Crystal	Case	Method	Remark	Result
amorphous Si64C19N7H10 (at.%, 2.044 g/cc)	-	r2SCAN with HSE06's shift	a learned potential made the glass; this method failed a lab check: refractive index	real part of the refractive index at 633 nm 3.339
amorphous InGaZnO4	Sn on Zn's site, mean over sites	r²SCAN	the same calculation in HSE06 failed its lab check; a learned potential made the glass; only 1 of 6 sites gave a value	(+2/+1) CTL above the VBM 1.95 eV; (+1/0) CTL above the VBM 1.45 eV
amorphous 90.7SiO2·9.3La2O3	-	r2SCAN+rVV10	a learned potential made the glass	mass density 3.02 g/cc
amorphous Si63Y37 oxynitride with 32% N	-	r2SCAN+rVV10	a learned potential made the glass	harmonic phonon specific heat at 500 K 0.704 J/(g K); harmonic phonon specific heat at 600 K 0.742 J/(g K)
amorphous Si56N44 (at.%, 2.637 g/cc)	-	r2SCAN+rVV10	a learned potential made the glass	average N Born effective charge Z* -2.88 e; average Si Born effective charge Z* 2.26 e
amorphous Sb6Te14Se80	-	r2SCAN with HSE06's shift	a learned potential made the glass	real part of the refractive index at 1550 nm 3.210
amorphous 52La2O3·34Nb2O5·14Ga2O3	-	r2SCAN+rVV10	a learned potential made the glass	mass density 5.717 g/cc; elastic modulus 83.770 GPa; average number of nearest neighbors per cation 6.382; average bond distance 2.286 angstrom; formation energy E_f -3.260 eV per atom
amorphous Fe57Nb18B25	-	r²SCAN	a learned potential made the glass	harmonic phonon specific heat at 500 K 0.453 J/(g K); harmonic phonon specific heat at 600 K 0.462 J/(g K)